We ran r2SCAN+rVV10 on a surface Co atom (bonded to H and 9 Co, and to C of the adsorbate; 0.1 Å above the adsorbate-free surface's top heavy atom) beside reacted Pt(MeCp)Me3 (split into C7H10Pt (on Co) and 2 × CH3 (on Co)) on bare Co(0001) (coverage 1.19 per nm²) (remark: other products may be lower) and found that its bond length Co-H is 1.84 Å, its shortest bond length Co-Co is 2.41 Å, its longest bond length Co-Co is 2.51 Å and its bond length Co-C (to the adsorbate) is 2.23 Å.